First-principles data

PET-OMat-S (machine-learned potential) gives a Fe-for-Hf substitution in tetragonal HfPt$_2$Ni (space group P4/mmm) (1-in-8 replacement) a substitution energy E$_{sub}$ of 2.99 eV.
DFT (r2SCAN) predicts that V substituting for Ta in TaNb3W3Mo (space group R3m) (1 in 4) has a substitution energy E$_{sub}$ of 0.16 eV.
DFT-PBEsol predicts that a Si-for-Nb substitution in cubic perovskite BaNbO$_3$ (1-in-7 replacement) has a substitution energy E$_{sub}$ of 1.49 eV.
SevenNet-l3i5 (machine-learned potential) gives a Si-for-vanadium substitution in TiAl3-type VPt$_3$ (1-in-8 replacement) a substitution energy E$_{sub}$ of 0.56 eV.
PET-OMat-S (machine-learned potential) gives a Sb-for-As substitution (site 3 of 4) in rhombohedral In$_2$Al$_5$P$_3$As$_4$ (space group R3m) (1-in-12 replacement) a substitution energy E$_{sub}$ of 0.72 eV.
DFT (r2SCAN) predicts that an Ir-for-Ru substitution in hexagonal La$_2$RuCo$_3$ (space group P6$_3$/mmc) (1-in-6 replacement) has a substitution energy E$_{sub}$ of -1.00 eV.
hybrid DFT (HSE06) gives Mg substituting for Li in Li2Sn2Se3 (space group P-1) (1 in 10) (remark: doubtful: it includes the strain energy of another functional's geometry) a substitution energy E$_{sub}$ of 0.74 eV.
r²SCAN+D3(BJ) predicts that a Na-for-Mg substitution in geikielite (magnesium metatitanate) (space group R-3) (1-in-8 replacement) (remark: doubtful: it includes the strain energy of another functional's geometry) has a substitution energy E$_{sub}$ of 4.82 eV.
DFT-PBEsol gives a vanadium-for-Mn substitution in tetragonal TiNbMnRu (space group P4mm) (1-in-8 replacement) a substitution energy E$_{sub}$ of 0.55 eV.
hybrid DFT (HSE06) predicts that a Sn-for-Ga substitution (site 3 of 4) in monoclinic Ga$_2$AlAsSb$_2$ (space group Pm) (1-in-8 replacement) (remark: doubtful: it includes the strain energy of another functional's geometry) has a substitution energy E$_{sub}$ of 1.33 eV.
PET-OMat-S (machine-learned potential) gives a Na-for-Cr substitution in cubic Laves phase TiCr$_2$ (1-in-16 replacement) a substitution energy E$_{sub}$ of 5.10 eV.
hybrid DFT (HSE06) predicts that a Sn-for-vanadium substitution in trigonal CV$_2$ (space group P-3m1) (1-in-18 replacement) (remark: doubtful: it includes the strain energy of another functional's geometry) has a substitution energy E$_{sub}$ of 3.57 eV.
DFT (r2SCAN) gives a Si-for-Ge substitution in α-germanium monoselenide (1-in-16 replacement) (remark: doubtful: it includes the strain energy of another functional's geometry) a substitution energy E$_{sub}$ of 0.48 eV.
mBEEF gives a Ga-for-Ge substitution in orthorhombic Ba$_4$GeP (space group Fddd) (1-in-4 replacement) (remark: doubtful: it includes the strain energy of another functional's geometry) a substitution energy E$_{sub}$ of 0.95 eV.
DFT (r2SCAN) predicts that a Ge-for-Co substitution in cubic Laves phase TiCo$_2$ (1-in-16 replacement) has a substitution energy E$_{sub}$ of -1.06 eV.
PET-OMat-S+D3(BJ) (machine-learned potential) predicts that a Ge-for-Al substitution in trigonal Ca$_2$Al$_2$Se$_5$ (space group P-3m1) (1-in-8 replacement) has a substitution energy E$_{sub}$ of 1.72 eV.